crystal; symmetry; case; functional; remark; result
CdPbSSe₃Sn₂; Cm, No. 8; -; GGA-PBEsol; -; "density 6.773 g/cm³; mean distance to the nearest neighbour 2.846 Å; lattice constant a 13.64 Å; lattice constant b 4.152 Å; lattice constant c 7.260 Å; β of the conventional cell 99.80 °"
HfW2TiO8; Imm2; -; HISS; -; density of states within about 0.4 eV of the Fermi level 0.034 states/eV per atom
SrPtCuZn; R3m; -; OFR2; doubtful; density of states within about 0.4 eV of the Fermi level 0.367 states/eV per atom
Ge₂HfNbNi; C2/m, No. 12; -; PET-OMat-S (machine-learned potential); -; volume 16 Å³ per atom
YNb2Al4; I4/mmm; neutral Al-on-Nb antisite, 28-atom cell; r²SCAN; -; "mean outward shift of the defect site's first shell of neighbours 0.022 Å; largest shift of a host atom 0.044 Å"
NbO₅V; P4/nmm, No. 129; neutral vanadium self-interstitial, pure-element reservoirs, 28-atom supercell; GGA-PBEsol; doubtful; defect formation energy -1.0 eV
LaNbOP; P4/nmm, No. 129; -; HSE06; -; density of states within about 0.4 eV of the Fermi level 0.309 states/eV per atom
Co₆Ge₃Mn₂V; Immm, No. 71; -; PBEsol+DMFT; -; "largest lasting moment of a d shell in the paramagnet 3.450 μB; largest instantaneous moment of a d shell 3.620 μB"
AgCo₇Cu₂; Amm2, No. 38; -; optPBE-vdW; -; net moment 1.1 μB per atom
TiV5Mn4; P4/mmm; -; r²SCAN; -; energy of formation -0.1 eV per atom
AlPt₆Y₂; -; (001) film, approximately 12 Å thick, indexed in the unit cell of the ordered structure; HSE06; -; work function 4.6 eV
Al₅IrRh₄; P4/mmm, No. 123; neutral H in an interstitial position (Hᵢ), supercell of 40 atoms; HSE06; -; density of states within about 0.4 eV of the Fermi level 0.238 states/eV per atom